Compound & Space group & System & Theory & Remark & Result \\
\hline
monoclinic Fe₃CoNi₆ & P2₁/m & - & r2SCAN+rVV10 & - & magnetic moment 1.49 μB/atom \\
D022 VPt₃ & I4/mmm & As substituting for Pt (As_Pt) (site 2 of 2), 1 in 24 & HSE12s & - & density of states within about 0.4 eV of the Fermi energy 0.492 states/eV per atom; spin polarization ratio near the Fermi energy 15.63 %; maximum atom-resolved spin moment 1.976 Bohr magnetons \\
tetragonal TiMoSn & I4/mmm & - & DFT (PBEsol) & without LO-TO splitting & highest phonon wavenumber at q = 0 (without LO–TO splitting) 270 cm⁻¹ \\
tetragonal ordered In₀.₈Al₀.₂Sb & I4̄m2 & - & DFT-LDA & - & calculated HOMO-LUMO gap 0.000 eV \\
U2Ir2Sn & P4/mbm & (100) surface, 7.6 Å film & DFT (PBEsol) & - & density of states within about 0.2 eV of the Fermi energy 2.222 states/eV per atom; spin polarization ratio near the Fermi energy 64.52 %; maximum atom-resolved spin moment 1.801 Bohr magnetons \\
perovskite ZnGeO₃ & Pnma & B substituting for Ge (B_Ge), 1 in 8 & r2SCAN meta-GGA & - & cell parameter a 4.997 Å; lattice parameter b 7.329 Å; cell parameter along the c axis 5.095 Å; average distance from the impurity site to the 6 nearest atoms 1.888 Å; relative change in volume per atom 0.694 % \\
orthorhombic Ir₅RhPt₂Al₈ & Fmmm & - & DFT-LDA & doubtful: it includes the strain energy of another functional's geometry & formation energy -0.98 eV/atom \\
monoclinic CsKZnSn & P2₁/m & - & DFT (PBEsol) & - & cell parameter a 6.496 Å; lattice parameter b 6.398 Å; cell parameter along the c axis 7.688 Å \\
(010) orthorhombic PtPdSi₂ surface & Pmc2₁ & 18.0 Å film & r2SCAN meta-GGA & - & WF 4.79 eV \\
tetragonal Rb₂CdSnTe₄ & I4̄2m & - & r2SCAN meta-GGA & - & V/N 37.4 Å3/atom \\
(112̄0) trigonal CoPd₄Ni₃ surface & P3m1 & 6.6 Å film & r2SCAN meta-GGA & - & surface energy 1.76 J/m² \\
hexagonal TaTiPtAl₃ & P6₃mc & - & BEEF-vdW & - & formation energy -0.61 eV/atom \\
rhombohedral YMn₃AlGa₃O₁₂ & R3̄ & - & r2SCAN+rVV10 & not the ground state & formation energy -2.52 eV/atom \\
high-temperature Ru₂Ge₃ & - & Ag substituting for Ru (Ag_Ru) (site 1 of 3), 6.25% Ag & r2SCAN meta-GGA & - & cell parameter a 5.777 Å; cell parameter along the c axis 9.264 Å; average distance from the impurity site to the 6 nearest atoms 2.590 Å; relative change in volume per atom 1.306 % \\
trigonal NbMoCo₄ & P3̄m1 & - & HSE06 hybrid DFT & doubtful: it includes the strain energy of another functional's geometry & formation energy 0.09 eV/atom \\
monoclinic Co₂NiPt₃Cu₈ & C2 & - & DFT (PBEsol) & - & magnetic moment 0.30 μB/atom \\